Calculated properties

When an O atom (bonded to 3 In and 1 Ga at 1.89 to 2.36 Å) in a-InGaZnO₄ obtained at a quenching rate of 3 K ps⁻¹ (quenched, defect-free, sample ID 4) is calculated with r2SCAN with semicore states (remark: such values missed their lab check; a learned potential made the glass), the nuclear quadrupole coupling constant C_Q of ¹⁷O is 1.86 MHz.